Compound & Space group & System & Theory & Remark & Result \\
\hline
am-HfO$_{2}$ with a surface OH concentration of 6.7 per nm² & - & O atom (bonded to H and C; donating an H bond to O) of intact adsorbed EtCOOH, adsorbed at an areal density of 0.84/nm² & r²SCAN on r²SCAN+rVV10 geometries & one small patch, and a learned potential made the glass & Bader atomic charge q(O) in the electronic ground state -1.26 e; Bader charge on core-ionised O, counting the hole's positive charge -0.75 e; ΔN$_{Bader}$ of the adsorbate (core-hole state minus ground state, overestimates charge transfer) 0.17 \\
α-quartz SiO2 & P3221 & F on O's site next to Zr on Si's site, charge +1 & r2SCAN & - & Bader charge of one O atom 1.8 Å from the defect center -1.41 e; O Bader charge averaged over 2 atoms located 1.9 Å from the center of the defect -1.40 e; Bader charge of one Si atom 3.0 Å from the defect center 3.24 e; Si Bader charge averaged over 2 atoms located 3.3 Å from the center of the defect 3.21 e; Bader charge of one O atom 3.4 Å from the defect center -1.61 e; O Bader charge averaged over 2 atoms located 3.7 Å from the center of the defect -1.61 e \\
amorphous Al2O3 with 7.2 F per nm² & - & O atom (bonded to H and C; donating an H bond to F) of intact adsorbed HCOOH, coverage 0.90 per nm² & r²SCAN on r²SCAN+rVV10 geometries & one small patch, and a learned potential made the glass; the surface is metastable, as it has a lower form; less sure, as electrons probably drifted into a level that the hole pulls down & Bader charge on core-ionised O, counting the hole's positive charge -0.72 e; ΔN$_{Bader}$ of the adsorbate (core-hole state minus ground state, overestimates charge transfer) 0.15 \\